First-principles data

We ran HSE06 on YScGaN3 in #44 (pressure: 2.5 GPa) and found that its calculated band gap is 1.99 eV. We ran HSE06 on CrSO4 in #15 and found that its calculated band gap is 4.91 eV.